Compound, Symmetry, System, Method, Remark, Hole eff. mass (directional harmonic avg.) [m₀]
monoclinic Al2Ge2O7, C2/c, -, DFT (r2SCAN), -, 4.687
trigonal HfPtS3Te, P3m1, +4.5% [0001] uniaxial strain, r2SCAN+rVV10, doubtful, 2.988